First-principles data

Task: estimate the harmonic transition-state theory on RPBE//rev-vdW-DF2 result for the reaction Co(EtCp)* + H* → Co* + EtCpH* on Co(0001) (EtCpH: 1-ethylcyclopentadiene) (remark: only an estimate, as no saddle converged).
Answer: log10 of the site-normalized forward rate constant in s⁻¹ at unit coverages, 200 °C -18.2, log10 of the site-normalized forward rate constant in s⁻¹ at unit coverages, 300 °C -12.9, log10 of the site-normalized forward rate constant in s⁻¹ at unit coverages, 400 °C -9.2 and log₁₀(k_−1/s⁻¹), reverse step, per site with θ = 1 for each reacting adsorbate, T = 300 °C 0.0

Task: estimate the LAK on r2SCAN geometries result for a Zn atom (with a share of the trapped electrons; neighbours O at 1.93, 1.95 and 2.08 Å; nearest metal Ga at 2.53 Å; 1.68 Å from the defect) at an O vacancy (charge 0; the missing O was bonded to 1 In, 1 Ga and 1 Zn; nearest metals Ga at 1.6 Å, Zn at 1.7 Å, In at 2.3 Å, In at 3.0 Å and Zn at 3.1 Å) in amorphous In-Ga-Zn oxide (In:Ga:Zn = 4:2:3) (remark: such values missed their lab check; a learned potential made the glass).
Answer: C_Q (e²qQ/h) of ⁶⁷Zn 16.9 MHz and η (EFG) 0.28